First-principles data

Task: estimate the PBEsol result for KRb5Cu2Br4 [C2/m].
Answer: shear modulus (VRH average) 5.97 GPa, isotropic Young's modulus in the Voigt–Reuss–Hill (VRH) scheme 15.33 GPa, Voigt-Reuss-Hill Poisson ratio ν_VRH 0.284, speed of sound (longitudinal, polycrystalline) 2.494 km s⁻¹ and polycrystalline transverse sound velocity 1.370 km s⁻¹

Task: estimate the LDA result for tetragonal Ag2Cs3I [P4/mmm] (remark: doubtful: it relaxed to a cell whose proportions differ from the given one's by over 8%).
Answer: shear modulus (VRH average) 8.74 GPa, isotropic Young's modulus in the Voigt–Reuss–Hill (VRH) scheme 22.15 GPa, C11 23.14 GPa, C12 13.27 GPa, C13 10.49 GPa and C33 28.07 GPa

Q: What does PBEsol give for trigonal INiO6Rb [P312]?
A: The shear modulus (VRH average) is 28.56 GPa, the isotropic Young's modulus in the Voigt–Reuss–Hill (VRH) scheme is 73.54 GPa, the C11 is 163.3 GPa, the C12 is 65.73 GPa and the C13 is 20.90 GPa.

Q: What does EAM (force field) give for orthorhombic CoNiPt2 [Pmm2]?
A: The shear modulus (VRH average) is 60.98 GPa, the isotropic Young's modulus in the Voigt–Reuss–Hill (VRH) scheme is 167.7 GPa, the maximum phonon frequency at Γ (simulation cell) is 245.1 cm-1, the energy difference ΔE with respect to the Pmmm arrangement having 17% dissimilar-atom pairs is 0.157 meV/atom, the Voigt-Reuss-Hill Poisson ratio ν_VRH is 0.375 and the speed of sound (longitudinal, polycrystalline) is 4.295 km s⁻¹.

Task: estimate the SevenNet-l3i5 (machine-learned potential) result for Mg6NiGa2 [P-62m].
Answer: shear modulus (VRH average) 15.88 GPa, isotropic Young's modulus in the Voigt–Reuss–Hill (VRH) scheme 43.19 GPa, C11 85.39 GPa, C12 46.02 GPa, C13 44.18 GPa and C33 49.16 GPa

Task: estimate the SevenNet-l3i5 (machine-learned potential) result for trigonal Mg4O9Ta2 [P3].
Answer: shear modulus (VRH average) 40.28 GPa, isotropic Young's modulus in the Voigt–Reuss–Hill (VRH) scheme 103.0 GPa, energy difference ΔE with respect to the P-3c1 arrangement having 50% dissimilar-atom pairs 262.6 meV/atom, Voigt-Reuss-Hill Poisson ratio ν_VRH 0.279, speed of sound (longitudinal, polycrystalline) 4.742 km s⁻¹ and polycrystalline transverse sound velocity 2.625 km s⁻¹

Q: What does PET-OMAD-S (machine-learned potential) give for tetragonal CdK2Sb2Sr [P-4m2]?
A: The shear modulus (VRH average) is 10.74 GPa, the isotropic Young's modulus in the Voigt–Reuss–Hill (VRH) scheme is 27.34 GPa, the C11 is 37.12 GPa, the C12 is 12.40 GPa, the C13 is 12.27 GPa and the C33 is 33.10 GPa.

Task: estimate the MACE-MPA-0 (machine-learned potential) result for monoclinic AgIr3Ni [Cm].
Answer: shear modulus (VRH average) 91.84 GPa, isotropic Young's modulus in the Voigt–Reuss–Hill (VRH) scheme 243.6 GPa, Voigt-Reuss-Hill Poisson ratio ν_VRH 0.326, speed of sound (longitudinal, polycrystalline) 4.559 km s⁻¹, polycrystalline transverse sound velocity 2.315 km s⁻¹ and Debye temperature from elastic constants 317.5 K

Task: estimate the MACE-MPA-0 (machine-learned potential) result for FeGaSn [Pmmm] (remark: not the ground state).
Answer: shear modulus (VRH average) 45.22 GPa, isotropic Young's modulus in the Voigt–Reuss–Hill (VRH) scheme 113.6 GPa, Voigt-Reuss-Hill Poisson ratio ν_VRH 0.256, speed of sound (longitudinal, polycrystalline) 4.248 km s⁻¹, polycrystalline transverse sound velocity 2.432 km s⁻¹ and Debye temperature from elastic constants 308.8 K

Task: estimate the PET-OMat-S (machine-learned potential) result for orthorhombic As2CoRh [Pmc2_1].
Answer: shear modulus (VRH average) 64.89 GPa, isotropic Young's modulus in the Voigt–Reuss–Hill (VRH) scheme 170.7 GPa, energy relative to the P21/m phase 0.86 meV/atom, Voigt-Reuss-Hill Poisson ratio ν_VRH 0.315, speed of sound (longitudinal, polycrystalline) 5.224 km s⁻¹ and polycrystalline transverse sound velocity 2.715 km s⁻¹

Q: What does PET-MAD-S 1.6 (machine-learned potential) give for monoclinic CuGeP3Si [Cc]?
A: The shear modulus (VRH average) is 45.10 GPa, the isotropic Young's modulus in the Voigt–Reuss–Hill (VRH) scheme is 114.4 GPa, the maximum phonon frequency at Γ (simulation cell) is 464.0 cm-1, the energy difference ΔE with respect to the Cm arrangement having 71% dissimilar-atom pairs is 1.445 meV/atom, the Voigt-Reuss-Hill Poisson ratio ν_VRH is 0.268 and the speed of sound (longitudinal, polycrystalline) is 6.085 km s⁻¹.

Q: What does SevenNet-l3i5 (machine-learned potential) give for tetragonal Ba2F2O3Ti [P4/nmm]?
A: The shear modulus (VRH average) is 33.40 GPa, the isotropic Young's modulus in the Voigt–Reuss–Hill (VRH) scheme is 88.19 GPa, the C11 is 144.4 GPa, the C12 is 65.46 GPa, the C13 is 62.60 GPa and the C33 is 89.43 GPa.